Computed values

| Compound | Case | Theory | Remark | Removal energy of the most easily removed site found, with surface species providing any ligands [eV] |
|---|---|---|---|---|
| (11-20) face of 4H-SiC, initially bare, after uptake of 1.9 F per square nanometre | removal of one surface atom as SiF(g), surface area of 1.07 nm² per cell | rev-vdW-DF2//r²SCAN+rVV10 | not checked against measurements; an upper bound | 5.31 |
| Ge(110), with one H on each top Ge atom, after adsorbing 8.8 H per nm² | removal of one surface atom as GeH2(g), 1.36 nm² cell | r²SCAN+rVV10 | not checked against measurements; a rebuilt layer, which a real surface needn't reach; an upper bound | 2.29 |
| Br/ZrN(100) with 9.5 Br atoms nm⁻² adsorbed on the originally clean surface | removal of one surface atom as ZrBr4(g), surface area of 0.84 nm² per cell | r²SCAN+rVV10 | not checked against measurements; an upper bound | 3.01 |
| diamond(111), with one H on each top C atom, after replacing 9.1 H per nm² by Cl | removal of one surface atom as CCl4(g), surface area of 0.88 nm² per cell | rev-vdW-DF2//r²SCAN+rVV10 | not checked against measurements; an upper bound; its electronic state is in doubt | 6.64 |
| initially clean α-Al2O3(1-102) after 1:2 replacement of oxygen by fluorine (1.6 O nm⁻² replaced) | removal of one surface atom as AlF3(g), surface area of 1.22 nm² per cell | rev-vdW-DF2//r²SCAN+rVV10 | not checked against measurements; a rebuilt layer, which a real surface needn't reach; an upper bound | 6.42 |